First-principles data

Q: What does r2SCAN meta-GGA give for CaCuZnSn2 in I-4m2, no. 119?
A: The theoretical density is 6.07 g/cm³.

Task: estimate the r²SCAN+rVV10 result for NbSe2 (niobium diselenide) in P-6m2, no. 187 (remark: elastically unstable).
Answer: theoretical density 5.68 g/cm³
In the lab, NbSe2 (P63/mmc) shows a density of 6.28 g/cm³.

Q: What does r2SCAN meta-GGA give for ScAu2Sn in Fm-3m, no. 225?
A: The theoretical density is 11.8 g/cm³.

Task: estimate the r2SCAN meta-GGA result for Ba3Sr12Ca in P4/mmm.
Answer: theoretical density 2.68 g/cm³

Task: estimate the r²SCAN+rVV10 result for In2SiSeS2 in C2/m, no. 12.
Answer: theoretical density 4.25 g/cm³

Q: What does r2SCAN meta-GGA give for Ga7Al2 in P-31m (remark: elastically unstable)?
A: The theoretical density is 5.79 g/cm³.

Task: estimate the r2SCAN meta-GGA result for Au4BiSb in Amm2, no. 38 (remark: elastically unstable).
Answer: theoretical density 13.4 g/cm³

Task: estimate the r2SCAN meta-GGA result for V2RuIr in Amm2, no. 38.
Answer: theoretical density 12.1 g/cm³

Task: estimate the r2SCAN meta-GGA result for CaPt4Bi in F-43m, no. 216.
Answer: theoretical density 15.2 g/cm³

Task: estimate the r2SCAN meta-GGA result for Ag2CrSe2F in Pmmn.
Answer: theoretical density 6.70 g/cm³

Q: What does r2SCAN meta-GGA give for SrBi2HfO6 in R3 (remark: elastically unstable)?
A: The theoretical density is 8.23 g/cm³.

Q: What does r²SCAN+U give for CaMgCrO4F in C2/c, no. 15?
A: The theoretical density is 3.40 g/cm³.